DFT results

At the r²SCAN+rVV10 with HSE06 band edges level, ML Sb2Te3 supported on Cu(110) (remark: the sheet didn't stay whole; this method failed a lab check: a barrier's change between two contacts, against spectra) shows an electron injection barrier of -0.291 eV and a hole injection barrier of 1.03 eV. At the r²SCAN+rVV10 with HSE06 band edges level, cubic NaBr(100) contacted by orthorhombic Ru5Si3(010) (remark: this method failed a lab check: a barrier's change between two metals on one substrate) shows an electron injection barrier of 2.02 eV and a hole injection barrier of 3.32 eV. At the r²SCAN+rVV10 with HSE06 band edges level, cubic CdF2(110) contacted by cubic Nb3Pt(110), fit 2 (remark: this method failed a lab check: a barrier's change between two metals on one substrate) shows an electron injection barrier of -0.0718 eV and a hole injection barrier of 5.30 eV. According to r²SCAN+rVV10 with HSE06 band edges, cubic Li2Se(111) contacted by hexagonal NbN(10-10), fit 2 (remark: this method failed a lab check: a barrier's change between two metals on one substrate) has an electron injection barrier of 3.39 eV and a hole injection barrier of 0.284 eV. At the r²SCAN+rVV10 with HSE06 band edges level, cubic NaF(100) contacted by bcc Cr(100) (remark: this method failed a lab check: a barrier's change between two metals on one substrate) shows an electron injection barrier of 2.30 eV and a hole injection barrier of 6.54 eV. At the r²SCAN with HSE06 band edges level, the CaSi/ZnS(001) interface (remark: this method failed a lab check: a barrier's change between two contacts on one III–V crystal; this method failed a lab check: a barrier's change between two nitrides or other such compounds on Si or Ge) shows an electron injection barrier of 0.756 eV and a hole injection barrier of 2.60 eV. According to r²SCAN+rVV10 with HSE06 band edges, cubic Li2Te(110) contacted by tetragonal Mo3B2(100) (remark: this method failed a lab check: a barrier's change between two metals on one substrate) has an electron injection barrier of 1.11 eV and a hole injection barrier of 1.81 eV. According to r²SCAN+rVV10 with HSE06 band edges, cubic CaO(100) contacted by α-Ta(100) (remark: this method failed a lab check: a barrier's change between two metals on one substrate) has an electron injection barrier of 0.603 eV and a hole injection barrier of 4.71 eV. At the r²SCAN+rVV10 with HSE06 band edges level, Rh(001) on SrO-ended SrTiO3(001) (cubic perovskite structure) shows an electron injection barrier of 0.948 eV. At the r²SCAN+rVV10 with HSE06 band edges level, tetragonal SnO2(101) contacted by tetragonal MoO2(101) (remark: this method failed a lab check: a barrier's change between two metals on one substrate) shows an electron injection barrier of -0.183 eV and a hole injection barrier of 3.04 eV. At the r²SCAN+rVV10 with HSE06 band edges level, ML WSe2 supported on WSi2(110) (remark: this method failed a lab check: a barrier's change between two contacts, against spectra) shows an electron injection barrier of 0.636 eV and a hole injection barrier of 1.11 eV. At the r²SCAN+rVV10 with HSE06 band edges level, monoclinic Ga2O3(100) contacted by face-centered cubic Pd(100), fit 2 (remark: this method failed a lab check: a barrier's change between two metals on one substrate) shows an electron injection barrier of 0.733 eV and a hole injection barrier of 3.43 eV. Measurements on Pd on Ga2O3 (β) find a Schottky barrier for electrons of 1.27 eV (1.1e+17 carriers per cm³, n-type, e-beam evaporated contact, ideality factor 1.05, I-V). According to r²SCAN+rVV10 with HSE06 band edges, monolayer phosphorene on Tl(0001) (remark: this method failed a lab check: a barrier's change between two contacts, against spectra) has an electron injection barrier of 0.290 eV and a hole injection barrier of 1.23 eV. At the r²SCAN+rVV10 with HSE06 band edges level, cubic ZnS(110) contacted by cubic TbHg(110) (remark: this method failed a lab check: a barrier's change between two metals on one substrate; 4f levels left out) shows an electron injection barrier of 0.964 eV and a hole injection barrier of 2.44 eV. According to r²SCAN+rVV10 with HSE06 band edges, ML HfS2 supported on TaS2 (remark: this method failed a lab check: a barrier's change between two contacts, against spectra) has an electron injection barrier of 1.18 eV and a hole injection barrier of 0.875 eV. At the r²SCAN+rVV10 with HSE06 band edges level, orthorhombic AlGaN2(010) [wurtzite (10-10)] contacted by face-centered cubic Pd(100) (remark: this method failed a lab check: a barrier's change between two metals on one substrate) shows an electron injection barrier of 2.57 eV and a hole injection barrier of 1.82 eV.